Simulation summary

| Compound | Space group | Case | Method | Computed bandgap energy [eV] |
|---|---|---|---|---|
| MnOBr | - | 2D sheet | HSE06 | 0.0 |
| SnSiO<sub>4</sub> | P2<sub>1</sub>/c | - | HSE06@PBE | 3.8 |
| Al<sub>2</sub>B<sub>3</sub>N<sub>3</sub>P<sub>2</sub> | Cm | at 20 GPa | LAK | 0.9 |
| Li<sub>6</sub>SbBi | R-3m | - | GW (G₀W₀@PBE) | 1.1 |